When SiCl₂CH₃* → CH₃* + SiCl₂* on the Si-terminated C49-TiSi₂(021) surface (a < c < b) is calculated with harmonic transition-state theory on optB88-vdW//rev-vdW-DF2 (remark: the same calculation in rev-vdW-DF2 missed its lab check on barriers), the log10 of the forward rate constant in s⁻¹ (200 °C) is -1.6, the log10 of the forward rate constant in s⁻¹ (300 °C) is 0.9, the log10 of the forward rate constant in s⁻¹ (400 °C) is 2.6 and the log10 of the backward rate constant in s⁻¹ (300 °C, per site at unit coverages) is -0.1.

When the reaction AlH(iPr-amd)* → AlH* + iPr-amd* on Al/Co-terminated CoAl(110) (iPr-amd: N,N'-diisopropylacetamidinate) is calculated with harmonic transition-state theory on RPBE//rev-vdW-DF2 (remark: a much lower path may exist; DFT didn't follow the whole path), the log10 of the forward rate constant in s⁻¹ (200 °C) is -25.0, the log10 of the forward rate constant in s⁻¹ (300 °C) is -18.9, the log10 of the forward rate constant in s⁻¹ (400 °C) is -14.6 and the log10 of the backward rate constant in s⁻¹ (300 °C, per site at unit coverages) is 2.4.

When the reaction of adsorbed cyclo[CH(O)CHCHCHCHCH] with adsorbed O to adsorbed cyclo[CCHCHCH(O)CHCH] and OH on Mo(110) is calculated with harmonic transition-state theory on rev-vdW-DF2 (remark: this method missed its lab check on barriers), the log10 of the forward rate constant in s⁻¹ (200 °C, per site at unit coverages) is -4.4, the log10 of the forward rate constant in s⁻¹ (300 °C, per site at unit coverages) is -1.4, the log10 of the forward rate constant in s⁻¹ (400 °C, per site at unit coverages) is 0.7 and the log10 of the backward rate constant in s⁻¹ (300 °C, per site at unit coverages) is 8.5.

When the reaction Ru(chd)(CO)3* → Ru(chd)(CO)2* + CO* on Ru(0001) precovered with 7.5 O per nm² (1.59 nm² cell, chd: 1,3-cyclohexadiene) is calculated with harmonic transition-state theory on rev-vdW-DF2 (remark: this method missed its lab check on clean surfaces' barriers; may be too fast, as any rise to the separated fragments isn't counted), the log10 of the forward rate constant in s⁻¹ (200 °C) is 8.6, the log10 of the forward rate constant in s⁻¹ (300 °C) is 9.4, the log10 of the forward rate constant in s⁻¹ (400 °C) is 9.9 and the log10 of the reaction probability per collision from the gas (300 °C, if the layer doesn't block it) is 0.0.

We ran harmonic transition-state theory on rev-vdW-DF2 on the reaction Ti(CH3CH(CH3)O)2* → Ti(CH3CH(CH3)O)* + CH3CH(CH3)O* on Al-terminated Al3Ti(110) (remark: this method missed its lab check on barriers; the program warned about an electronic state) and found that its log10 of the forward rate constant in s⁻¹ (200 °C) is 0.9, its log10 of the forward rate constant in s⁻¹ (300 °C) is 3.0, its log10 of the forward rate constant in s⁻¹ (400 °C) is 4.4 and its log10 of the backward rate constant in s⁻¹ (300 °C, per site at unit coverages) is 9.3.

When H transfer from adsorbed N₂H₄ to adsorbed acac, giving Hacac* + NH₂NH*, on Rh(111) (Hacac: acetylacetone (enol), acac: acetylacetonate) is calculated with harmonic transition-state theory on RPBE//rev-vdW-DF2 (remark: a lower minimum lies just before the saddle), the log10 of the forward rate constant in s⁻¹ (200 °C, per site at unit coverages) is 9.3, the log10 of the forward rate constant in s⁻¹ (300 °C, per site at unit coverages) is 9.8 and the log10 of the forward rate constant in s⁻¹ (400 °C, per site at unit coverages) is 10.1.

When the surface reaction CH₂C(CH₂)NCCHN(a) → CH₂C(CH₂)NC(a) + HCN(a) over Ni-terminated Ni₂Si(100) (δ phase, axes b < a < c) is calculated with harmonic transition-state theory on RPBE//rev-vdW-DF2, the log10 of the forward rate constant in s⁻¹ (200 °C) is 2.2, the log10 of the forward rate constant in s⁻¹ (300 °C) is 4.3, the log10 of the forward rate constant in s⁻¹ (400 °C) is 5.8 and the log10 of the backward rate constant in s⁻¹ (300 °C, per site at unit coverages) is 4.1.

We ran harmonic transition-state theory on r²SCAN+rVV10//rev-vdW-DF2 on the surface reaction CH₃NH₂_ads → CH₃_ads + NH₂_ads at the Ni/Si-terminated (111) surface of NiSi (remark: the same calculation in rev-vdW-DF2 missed its lab check on barriers) and found that its log10 of the forward rate constant in s⁻¹ (200 °C) is -1.5, its log10 of the forward rate constant in s⁻¹ (300 °C) is 1.4, its log10 of the forward rate constant in s⁻¹ (400 °C) is 3.5, its log10 of the backward rate constant in s⁻¹ (300 °C, per site at unit coverages) is -11.8 and its log10 of the reaction probability per collision from the gas (300 °C) is -1.2.

We ran harmonic transition-state theory on RPBE//rev-vdW-DF2 on the decomposition of the HI adsorbate to H and I adatoms on silicon-terminated NiSi₂(111) and found that its log10 of the forward rate constant in s⁻¹ (200 °C) is 10.5, its log10 of the forward rate constant in s⁻¹ (300 °C) is 10.8, its log10 of the forward rate constant in s⁻¹ (400 °C) is 11.1, its log10 of the backward rate constant in s⁻¹ (300 °C, per site at unit coverages) is 0.3 and its log10 of the reaction probability per collision from the gas (300 °C) is -4.6.

When dissociation of adsorbed cyclo[C(CHCH₃)CHCHCHCH] into cyclo[C(CHCH₂)CHCHCHCH]* and H* on Ir(111) is calculated with harmonic transition-state theory on optB88-vdW//rev-vdW-DF2 (remark: the same calculation in rev-vdW-DF2 missed its lab check on barriers), the log10 of the forward rate constant in s⁻¹ (200 °C) is 5.4, the log10 of the forward rate constant in s⁻¹ (300 °C) is 6.7, the log10 of the forward rate constant in s⁻¹ (400 °C) is 7.6, the log10 of the backward rate constant in s⁻¹ (300 °C, per site at unit coverages) is 5.7 and the log10 of the reaction probability per collision from the gas (300 °C) is 0.0.

When the reaction BC* → B* + C* on Si-terminated IrSi(011) (axes b < a < c) is calculated with harmonic transition-state theory on RPBE//rev-vdW-DF2 (remark: the surface itself rearranges), the log10 of the forward rate constant in s⁻¹ (200 °C) is -2.5, the log10 of the forward rate constant in s⁻¹ (300 °C) is 0.2 and the log10 of the forward rate constant in s⁻¹ (400 °C) is 2.1.

We ran harmonic transition-state theory on optB88-vdW//rev-vdW-DF2 on CH₃CHCHC_ad → CH₂CHCHC_ad + H_ad on Al-terminated γ-TiAl (110) (remark: the same calculation in rev-vdW-DF2 missed its lab check on barriers) and found that its log10 of the forward rate constant in s⁻¹ (200 °C) is 0.9, its log10 of the forward rate constant in s⁻¹ (300 °C) is 2.9, its log10 of the forward rate constant in s⁻¹ (400 °C) is 4.3 and its log10 of the backward rate constant in s⁻¹ (300 °C, per site at unit coverages) is 1.5.

When the rearrangement of Ti(NH₃)F₂* into Ti(NH₂)(HF)F* on the N/Ti termination of TiN(100) is calculated with harmonic transition-state theory on optB88-vdW//rev-vdW-DF2 (remark: the same calculation in rev-vdW-DF2 missed its lab check on barriers; probably too high; only an estimate, as no saddle converged), the log10 of the forward rate constant in s⁻¹ (200 °C) is -9.3, the log10 of the forward rate constant in s⁻¹ (300 °C) is -5.3, the log10 of the forward rate constant in s⁻¹ (400 °C) is -2.4 and the log10 of the backward rate constant in s⁻¹ (300 °C) is 7.0.

We ran harmonic transition-state theory on rev-vdW-DF2 on nitrogen loss from adsorbed HfNBr₂ (HfNBr₂* → HfBr₂* + N*) on the Hf/N-terminated HfN(100) slab (remark: this method missed its lab check on barriers; the program warned about an electronic state) and found that its log10 of the forward rate constant in s⁻¹ (200 °C) is -20.2, its log10 of the forward rate constant in s⁻¹ (300 °C) is -14.4, its log10 of the forward rate constant in s⁻¹ (400 °C) is -10.4 and its log10 of the backward rate constant in s⁻¹ (300 °C, per site at unit coverages) is 6.9.

We ran harmonic transition-state theory on rev-vdW-DF2 on the elementary step cyclo[CH₂CH₂CH₂CH₂CH₂CH₂]* ⟶ cyclo[CH₂CH₂CH₂CH₂CH₂CH]* + H* on the Ru/Si-terminated (110) facet of RuSi in the CsCl structure (remark: this method missed its lab check on barriers) and found that its log10 of the forward rate constant in s⁻¹ (200 °C) is 2.3, its log10 of the forward rate constant in s⁻¹ (300 °C) is 4.0, its log10 of the forward rate constant in s⁻¹ (400 °C) is 5.3, its log10 of the backward rate constant in s⁻¹ (300 °C, per site at unit coverages) is 8.4 and its log10 of the reaction probability per collision from the gas (300 °C) is -6.7.

When Al(CH₃)₃_ad → Al(CH₃)₂_ad + CH₃_ad on CuAl₂(001) (θ phase, Al-terminated, 2.2 preadsorbed acac/nm²) (1.83 nm² cell, acac: acetylacetonate) is calculated with harmonic transition-state theory on rev-vdW-DF2 (remark: this method missed its lab check on clean surfaces' barriers; the layer has a lower arrangement that the search missed; the layer rearranges into a higher form than its reference, and a lower one may exist; the barrier may be too low, as DFT didn't follow the whole path; getting through the layer probably has a higher barrier), the log10 of the forward rate constant in s⁻¹ (200 °C) is -0.8, the log10 of the forward rate constant in s⁻¹ (300 °C) is 1.0, the log10 of the forward rate constant in s⁻¹ (400 °C) is 2.3 and the log10 of the reaction probability per collision from the gas (300 °C, if the layer doesn't block it) is -11.5.

When Cl atom transfer from adsorbed AlCl₄ to the Al-terminated Al₃Ta(110) surface, leaving AlCl₃* is calculated with harmonic transition-state theory on r²SCAN+rVV10//rev-vdW-DF2 (remark: the same calculation in rev-vdW-DF2 missed its lab check on barriers), the log10 of the forward rate constant in s⁻¹ (200 °C) is 11.8, the log10 of the forward rate constant in s⁻¹ (300 °C) is 11.9, the log10 of the forward rate constant in s⁻¹ (400 °C) is 12.0 and the log10 of the backward rate constant in s⁻¹ (300 °C, per site at unit coverages) is 9.8.

When the reaction Al(CH3CH(CH2)CH3)2* → Al(CH3CH(CH2)CH3)* + CH3CH(CH2)CH3* on Al-terminated RuAl(100) is calculated with harmonic transition-state theory on optB88-vdW//rev-vdW-DF2 (remark: the same calculation in rev-vdW-DF2 missed its lab check on barriers), the log10 of the forward rate constant in s⁻¹ (200 °C) is 7.3, the log10 of the forward rate constant in s⁻¹ (300 °C) is 8.3, the log10 of the forward rate constant in s⁻¹ (400 °C) is 9.0 and the log10 of the backward rate constant in s⁻¹ (300 °C, per site at unit coverages) is 10.4.

When the reaction HCOOH* + F* → HCOO* + HF* on the W(110) surface is calculated with harmonic transition-state theory on optB88-vdW//rev-vdW-DF2 (remark: the same calculation in rev-vdW-DF2 missed its lab check on barriers), the log10 of the forward rate constant in s⁻¹ (200 °C, per site at unit coverages) is 8.7, the log10 of the forward rate constant in s⁻¹ (300 °C, per site at unit coverages) is 9.8 and the log10 of the forward rate constant in s⁻¹ (400 °C, per site at unit coverages) is 10.5.

When the reaction Al(C2H5)2(acac)* → Al(C2H5)(acac)* + C2H5* on Al/Ni-terminated NiAl(110) (acac: acetylacetonate) is calculated with harmonic transition-state theory on r²SCAN+rVV10//rev-vdW-DF2 (remark: the same calculation in rev-vdW-DF2 missed its lab check on barriers), the log10 of the forward rate constant in s⁻¹ (200 °C) is 4.1, the log10 of the forward rate constant in s⁻¹ (300 °C) is 5.5, the log10 of the forward rate constant in s⁻¹ (400 °C) is 6.4, the log10 of the backward rate constant in s⁻¹ (300 °C, per site at unit coverages) is 3.1 and the log10 of the reaction probability per collision from the gas (300 °C) is -3.8.

When dissociation of adsorbed CH₂NH₂ into CHNH₂* and H* on Si-terminated t-WSi₂(112) (tetragonal) is calculated with harmonic transition-state theory on rev-vdW-DF2 (remark: this method missed its lab check on barriers; the barrier may be too low, as DFT didn't follow the whole path), the log10 of the forward rate constant in s⁻¹ (200 °C) is 2.2, the log10 of the forward rate constant in s⁻¹ (300 °C) is 4.1 and the log10 of the forward rate constant in s⁻¹ (400 °C) is 5.5.

We ran harmonic transition-state theory on r²SCAN+rVV10//rev-vdW-DF2 on the reaction Mo(NH2)(PF3)* → Mo(NH)(PF3)* + H* on Mo/N-terminated β-Mo2N(001) (remark: the same calculation in rev-vdW-DF2 missed its lab check on barriers) and found that its log10 of the forward rate constant in s⁻¹ (200 °C) is 2.8, its log10 of the forward rate constant in s⁻¹ (300 °C) is 4.6, its log10 of the forward rate constant in s⁻¹ (400 °C) is 5.9 and its log10 of the backward rate constant in s⁻¹ (300 °C, per site at unit coverages) is 1.9.

We ran harmonic transition-state theory on rev-vdW-DF2 on the reaction Hhfac* → hfac* + H* on Cu(111) (Hhfac: hexafluoroacetylacetone (enol), hfac: hexafluoroacetylacetonate) (remark: this method missed its lab check on barriers) and found that its log10 of the forward rate constant in s⁻¹ (200 °C) is 6.7, its log10 of the forward rate constant in s⁻¹ (300 °C) is 7.8, its log10 of the forward rate constant in s⁻¹ (400 °C) is 8.6, its log10 of the backward rate constant in s⁻¹ (300 °C, per site at unit coverages) is 6.0 and its log10 of the reaction probability per collision from the gas (300 °C) is -5.7.